1. CsRb3Cd2Pb2 (Pm): HSE06 mean Cs–neighbor distance (15 nearest neighbors) 4.291 Å, mean Rb–neighbor distance (15 nearest neighbors) 4.291 Å